Simulation summary

Within r2SCAN with HSE06 band edges, a Cr dopant on a Zn site in Cu2ZnIn2S5 (copper zinc indium sulfide) (Cm, no. 8) is found to have a FWHM at 300 K of the luminescence from electron capture by a centre of charge +1 of 0.22 eV.

Within r2SCAN with HSE06 band edges, a vacant O site in Ag2ScInO4 (silver scandium indium oxide) (P-3m1, no. 164) (crystallographic site 2d, x/a = 1/3, y/b = 2/3, z/c = 0.08) (remark: further charges may be stable) is found to have a FWHM at 300 K of the luminescence from electron capture by a centre of charge +2 of 0.38 eV.

A Si dopant on a B site in aragonite-type praseodymium borate was studied in r2SCAN with HSE06 band edges, where its PL FWHM (300 K, hole capture, initial charge 0) equals 0.86 eV.

Within r2SCAN with HSE06 band edges, a vacant S site in La3AgSiS7 (P63, no. 173) (crystallographic site 6c, frac. coords. [0.12, 0.59, 0.77]) (remark: further charges may be stable) is found to have a FWHM at 300 K of the luminescence from electron capture by a centre of charge +1 of 0.51 eV.